DFT results

| Compound | Space group | Functional | Result |
|---|---|---|---|
| Cd4Te3S | Pmn2_1 | r²SCAN+rVV10 shifted to the HSE06 gap | refractive index at long wavelengths 2.59; electronic permittivity 6.69; refractive index at 589 nm 2.86; birefringence at long wavelengths 0.021; birefringence at 589 nm 0.081; onset of direct absorption at 1 per μm 1.72 eV |
| Au4I3Cl | Cmm2 | r²SCAN+rVV10 shifted to the HSE06 gap | refractive index at long wavelengths 2.53; electronic permittivity 6.40; refractive index at 589 nm 2.74; birefringence at long wavelengths 0.048; birefringence at 589 nm 0.048; onset of direct absorption at 1 per μm 2.82 eV |
| Rb2NaMg2H7 | I4/mmm | r²SCAN shifted to the HSE06 gap | refractive index at long wavelengths 1.75; electronic permittivity 3.06; refractive index at 589 nm 1.80; birefringence at long wavelengths 0.009; birefringence at 589 nm 0.009; Abbe number 22 |
| Cs2Ag2Ni(SCN)6·2H2O | P21/c | r²SCAN+rVV10 shifted to the HSE06 gap | refractive index at long wavelengths 1.85; electronic permittivity 3.42; refractive index at 589 nm 1.89; birefringence at long wavelengths 0.273; birefringence at 589 nm 0.296; Abbe number 31 |
| AuPF6 | Fm-3m | r²SCAN shifted to the HSE06 gap | refractive index at long wavelengths 1.39; electronic permittivity 1.94; refractive index at 589 nm 1.40; Abbe number 57; onset of direct absorption at 1 per μm 4.14 eV; theoretical onset above band gap 0.72 eV |
| Ti(N3)Cl3 | P-1 | r²SCAN+rVV10 shifted to the HSE06 gap | refractive index at long wavelengths 2.06; electronic permittivity 4.26; refractive index at 589 nm 2.18; birefringence at long wavelengths 0.419; birefringence at 589 nm 0.478; Abbe number 12 |
| Ti2GeO6 | Ibam | r²SCAN shifted to the HSE06 gap | refractive index at long wavelengths 1.74; electronic permittivity 3.04; refractive index at 589 nm 1.78; birefringence at long wavelengths 0.023; birefringence at 589 nm 0.025; Abbe number 32 |
| LiCoGaF6 | P4_2nm | r²SCAN+U shifted to the HSE06 gap | refractive index at long wavelengths 1.48; electronic permittivity 2.19; refractive index at 589 nm 1.49; birefringence at long wavelengths 0.023; birefringence at 589 nm 0.023; Abbe number 87 |
| PbInAlCl6 | P312 | r²SCAN shifted to the HSE06 gap + SOC | refractive index at long wavelengths 1.94; electronic permittivity 3.75; refractive index at 589 nm 2.01; birefringence at long wavelengths 0.075; birefringence at 589 nm 0.085; Abbe number 17 |
| CsNa2Cl3·2H2O | C2/c | r²SCAN shifted to the HSE06 gap | refractive index at long wavelengths 1.57; electronic permittivity 2.47; refractive index at 589 nm 1.59; birefringence at long wavelengths 0.030; birefringence at 589 nm 0.032; Abbe number 52 |
| ullmannite-type BiIrSe | - | r²SCAN shifted to the HSE06 gap | refractive index at long wavelengths 4.31; electronic permittivity 18.6; refractive index at 589 nm 6.37; onset of direct absorption at 1 per μm 1.61 eV; theoretical onset above band gap 0.43 eV; onset of direct absorption at 10 per μm 1.66 eV |
| spinel MnCr2S4 | Fd-3m | r²SCAN shifted to the HSE06 gap | refractive index at long wavelengths 2.73; electronic permittivity 7.47; refractive index at 589 nm 3.02; onset of direct absorption at 1 per μm 2.58 eV; theoretical onset above band gap 0.38 eV; onset of direct absorption at 10 per μm 2.80 eV |